Calculated properties

We ran r2SCAN on F on N's site with added H near the interface of Al2O3 on GaN(0001) (4.7 Å from the Al2O3/Ga-face GaN(0001) interface (interface 1), on the GaN side) (remark: one site in one model; its depth differs with its charge; the same calculation in HSE06 missed its lab check) and found that its +3/+1 CTL relative to the GaN VBM is 0.77 eV.

We ran HISS on an N vacancy near the interface of Si3N4 on the polar faces of GaN (1.2 Å into the amorphous Si3N4 from interface 1, the Ga face, (0001), of GaN against Si3N4) (remark: one site in one model; the same calculation in HSE06 missed its lab check) and found that its +3/+1 CTL relative to the GaN VBM is 1.26 eV, its +1/0 CTL relative to the GaN VBM is 3.15 eV and its 0/-1 CTL relative to the GaN VBM is 3.35 eV.